Q: What does PBE give for hexagonal Pb₆SSe₄Te in P-6m2, #187?
A: The crystallographic density Dx is 6.371 g/cm³, the average nearest-neighbor distance ⟨dNN⟩ is 3.025 angstrom, the a-axis length is 5.279 angstrom, the lattice parameter c is 18.57 angstrom and the average nearest-neighbor distance at the 4-coordinate Pb site is 3.045 angstrom.

Task: estimate the PBEsol result for trigonal ScBN₂ in P3m1, #156.
Answer: harmonic mean of the directional hole effective masses 0.704 m₀